Calculated properties

* sphalerite (zinc(II) sulfide), -3% biaxial strain in the (111) plane: Stillinger-Weber (force field) energy relative to the unstrained cell 17.27 meV/atom, mean in-plane stress, positive in tension -5.784 GPa
* Mo2SiGe in Cmmm: PET-OMat-S (machine-learned potential) (remark: without LO-TO splitting) highest zone-center phonon 385 cm⁻¹
* Rb2Ag2SeTe in P-6m2, -3% biaxial strain in the (10-10) plane: hybrid DFT (HSE06) (remark: without LO-TO splitting) highest zone-center phonon 163 cm⁻¹
* Au3VSe4 in P-43m: hybrid DFT (HSE06) volume 28 Å³ per atom
* BeCu2SnTe4 in I-4: hybrid DFT (HSE06) calculated smallest direct gap 0.966 eV
* ScPt2Zn3 in P6/mmm: PET-MAD-S 1.6 (machine-learned potential) volume 16 Å³ per atom
* ZrTiTa2Mo6 in Amm2: DFT (r2SCAN) lattice constant a 3.201 Å, lattice constant b 4.637 Å, lattice constant c 22.43 Å, density 10.74 g/cm³, mean distance to the nearest neighbour 2.717 Å, shortest distance from Mo to its first shell of neighbours 2.650 Å
* InAl2NP2 in Cm: hybrid DFT (HSE06) calculated band gap 0.8 eV
* B3As2N in Cmc21: DFT (LDA) calculated band gap 1.9 eV
* Ga2AsP in P-4m2, 3 + 3 superlattice: DFT (r2SCAN) density 4.746 g/cm³, mean distance to the nearest neighbour 2.402 Å, lattice constant a 3.931 Å, lattice constant c 16.67 Å, mean distance from P to its 4 nearest neighbours 2.379 Å, mean distance from As to its 4 nearest neighbours 2.435 Å
* Sc3Ru2Al in P4/mmm: optB88-vdW volume 17 Å³ per atom
* Pt3Pd2Cu in P-3m1: OFR2 formation energy -0.1 eV per atom